Computed values

r2SCAN gives the (015) facet of LaMg2Ga4 (space group Immm, no. 71) an E_surf of 0.86 J m-2.
r2SCAN+rVV10 predicts that sulvanite-type Cu3NbS4 has a density of 4.25 g cm⁻³, an E_hull (compound itself excluded from the hull) of -28 meV atom⁻¹ and an atomization energy per atom of 4.62 eV/atom.
As measured, WSe2 (2H, P63/mmc) has a smallest direct gap of 1.71 eV (77 K, A exciton transition energy, exciton binding not added). As measured, WSe2 (hexagonal, P63/mmc) has a density of 9.2 g/cm³ (298 K). HSE06+D3 gives WSe2 (space group R3m, no. 160) a calculated Eg (direct) of 2.26 eV, a density of 9.97 g cm⁻³ and an E_hull (compound itself excluded from the hull) of -634 meV atom⁻¹.
phonons alone in r2SCAN, at 300 K predicts that ScCu2 (space group I4/mmm, no. 139) has an electronic mean free path ℓ at T = 300 K from r²SCAN, with any spin–orbit coupling correction included of 11.7 nm and a phonon-limited electrical resistivity at 300 K of 12.72 μΩ cm.